C₁₁Mo₂Nb₁₀ [Cm] | r²SCAN | magnetization M: 0.00 μB/atom
CoN₂W [P6₃/mmc] | r²SCAN | magnetization M: 0.00 μB/atom
CoGaSc₂ [P4/mmm] | r²SCAN | magnetization M: 0.00 μB/atom
CoCu₁₂ [Im3̄] | PBEsol | magnetization M: 0.00 μB/atom
Ca3InTe4 [Pm-3m] | r²SCAN | magnetization M: 0.00 μB/atom
O₉P₂SiV [P1̄] | r2SCAN+U (remark: the magnetic order is undecided) | magnetization M: 0.00 μB/atom
CsGa₈Pt₅ [P4/mmm] | r²SCAN | magnetization M: 0.00 μB/atom
AuO₅₆P₁₆Si₇ [P1̄] | r²SCAN (remark: the magnetic order is undecided) | magnetization M: 0.01 μB/atom
La₂N₉ReSrW₂ [P3c1] | r²SCAN | magnetization M: 0.00 μB/atom
NaGaSi2O6 [C2/c] | r²SCAN | magnetization M: 0.00 μB/atom
SiTe₆Y₃ [C2/m] | r2SCAN+D4 | magnetization M: 0.00 μB/atom
EuHg₇S₈Se₈Zn₈ [R3m] | r2SCAN+rVV10 (remark: the magnetic order is undecided) | magnetization M: 0.21 μB/atom
F₆SnTi [R3̄] | r²SCAN | magnetization M: 0.00 μB/atom
lanthanum oxysulphate (La₂O₂(SO₄)) [C2/c] | r²SCAN | magnetization M: 0.00 μB/atom
GeHf₂IrScSi [Cmcm] | r²SCAN | magnetization M: 0.00 μB/atom
SrCu10MnSb4S13 [Fmm2] | HSE06 | magnetization M: 0.17 μB/atom
AlBeEr [P6₃mc] | r²SCAN (remark: 4f moments left out) | magnetization M: 0.00 μB/atom
Cd₃Cs₂S₄ [C222] | r²SCAN | magnetization M: 0.00 μB/atom
CaMgO₆Pb₂ [Pmn2₁] | r²SCAN | magnetization M: 0.00 μB/atom
Ge₇Hf₆Se₇ [Amm2] | r²SCAN | magnetization M: 0.00 μB/atom
Hf₅Hg₃N₃ [P3m1] | r²SCAN | magnetization M: 0.00 μB/atom
ordered Sn₀.₁Si₀.₉ [I4̄m2] | r2SCAN+rVV10 | magnetization M: 0.00 μB/atom
B₁₂SbSnTi₇ [P3m1] | r²SCAN | magnetization M: 0.01 μB/atom
Al₂IrPd₂Sb [P4/nmm] | PBEsol | magnetization M: 0.00 μB/atom
CeZrC2 [R-3m] | r²SCAN | magnetization M: 0.00 μB/atom
copper(II) metasilicate (CuSiO₃) [P6̄2m] | r2SCAN+U+rVV10 (remark: the magnetic order is undecided) | magnetization M: 0.07 μB/atom
BaCaH₂S₂Sr [I4mm] | r²SCAN | magnetization M: 0.00 μB/atom
In₂STe₂ [Imm2] | r2SCAN+rVV10 | magnetization M: 0.00 μB/atom
PtSnTe [Pca2₁] | r2SCAN+rVV10 | magnetization M: 0.00 μB/atom
β-NaFeO2-type magnesium silicon nitride | LDA | magnetization M: 0.00 μB/atom
Ag₃AsMg₂O₆ [P6₃/mcm] | r²SCAN | magnetization M: 0.00 μB/atom
mercuric selenide (HgSe) [P1] | r2SCAN+rVV10 | magnetization M: 0.00 μB/atom